First-principles data

Formula  Theory  Length of the S-O bond to the dissociating ligand before dissociation [Å]  Total Wiberg-Mayer bond order to the leaving ligand  Relaxed force constant (1/compliance constant) of the scissile bond [N/m]  Σq_Bader over the atoms of the leaving ligand, reactant state [e]  Vertical electronic dissociation energy (unrelaxed fragments) [kJ mol⁻¹]
gas-phase reaction S(OMe)2 → S(OMe) + OMe  PBE0-D3(BJ)  1.628  0.91  409  -0.57  274